Computed values

Formula  Case  Method  Remark  Initial-state Ga 1s binding energy relative to the average for gallium in the defect-free film [eV]  ΔEB(Ga 1s, initial state) with respect to the same site in the defect-free cell [eV]
a-InGaZnO4 cooled at a rate of 3 × 10¹² K/s  Ga atom (bonded to 4 O; 3.84 Å from the defect) at interstitial H (charge +1; as a hydroxyl; nearest metals Zn at 2.4 Å, In at 2.6 Å, In at 2.7 Å, In at 2.8 Å and In at 2.8 Å)  r²SCAN  not checked against measurements; a learned potential made the glass; without the cell's charged background, about 0.2 eV higher per unit of positive charge; with the core hole its sign may differ  -0.04  0.02